Calculated properties

At the DFT (LDA) level, HfTiTa2Nb2C6 (P3m1, #156) (+2.4% uniaxial strain along [0001]) shows a density of electronic states g(E) within roughly 0.4 eV on either side of the Fermi level of 0.309 states/eV per atom, a strain-induced change in total energy of 9.117 meV atom⁻¹ and a uniaxial tensile stress (negative in compression) of 11.25 GPa.